{"formula": "triclinic Au₂CuPS₄", "sg": "P1, No. 1", "xc": "r2SCAN meta-GGA", "highest polar longitudinal frequency [cm-1]": 523}
{"formula": "monoclinic La₅O₁₂V₂", "sg": "C2, No. 5", "xc": "r²SCAN+U", "isochoric specific heat at 298 K [J/(g K)]": 0.388}
{"formula": "GaN", "case": "electrons", "xc": "r²SCAN + SOC", "Seebeck coefficient at 300 K (doping 1e+18 per cm³) [μV/K]": -280, "Seebeck coefficient at 300 K (doping 1e+19 per cm³) [μV/K]": -111, "Seebeck coefficient at 300 K (doping 1e+20 per cm³) [μV/K]": -29}
{"formula": "orthorhombic LaO₄P", "sg": "Cmcm, No. 63", "xc": "r2SCAN meta-GGA", "highest phonon frequency [cm-1]": 1149, "highest longitudinal phonon frequency at gamma [cm-1]": 1149, "mean phonon frequency [cm-1]": 453, "Debye temperature of the mean phonon frequency [K]": 869, "widest phonon gap [cm-1]": 294, "zero point energy [meV/atom]": 84.3}
{"formula": "orthorhombic CsSmTe₃Zn", "sg": "Cmcm, No. 63", "case": "at 300 K", "xc": "r²SCAN+rVV10", "median speed (heat carriers along the best direction) [km/s]": 1.2, "median lifetime (heat carriers along the best direction) [ps]": 11}
{"formula": "beta-GaS", "sg": "P6₃/mmc, No. 194", "xc": "r²SCAN+rVV10", "percent change of axes for 1 percent of volume (a)": 0.14, "percent change of axes for 1 percent of volume (c)": 0.71}
{"formula": "EuGa2As2O7", "sg": "R32", "xc": "r2SCAN meta-GGA", "vibrational free energy (50 K) [meV/atom]": 63, "vibrational free energy (100 K) [meV/atom]": 60, "vibrational free energy (200 K) [meV/atom]": 47, "vibrational free energy (298 K) [meV/atom]": 26, "vibrational free energy (600 K) [meV/atom]": -76, "vibrational free energy (1000 K) [meV/atom]": -265}
{"formula": "Lu2CdSe4", "sg": "Fd-3m", "xc": "r²SCAN+rVV10 and r²SCAN", "strongest infrared line [cm-1]": 136, "strongest infrared line's intensity [km/mol]": 1015, "total infrared intensity [km/mol]": 1559, "highest polar longitudinal frequency [cm-1]": 223}
{"formula": "orthorhombic Cd₄S₃Se", "sg": "Pmn2₁, No. 31", "xc": "r²SCAN + SOC", "undoped conductivity over relaxation time (900 K) [×10¹⁸ per Ω m s]": 0.00061}
{"formula": "orthorhombic N₄P₂Sn", "sg": "Cmm2, No. 35", "xc": "r2SCAN meta-GGA", "highest phonon frequency [cm-1]": 1298, "highest longitudinal phonon frequency at gamma [cm-1]": 1298, "mean phonon frequency [cm-1]": 554, "Debye temperature of the mean phonon frequency [K]": 1064, "widest phonon gap [cm-1]": 76, "zero point energy [meV/atom]": 103.1}
{"formula": "h-MgO", "sg": "P6₃/mmc, No. 194", "xc": "r2SCAN meta-GGA", "highest polar longitudinal frequency [cm-1]": 718, "experiment": "MgO (Fm-3m): zone-centre LO phonon = 740 cm⁻¹ (single crystal, derived from assignment of two-phonon Raman spectrum, second-order Raman)"}
{"formula": "cubic Fe₂GeHf", "sg": "Fm-3m, No. 225", "xc": "r2SCAN meta-GGA", "remark": "without LO-TO splitting", "top optical phonon [cm-1]": 280}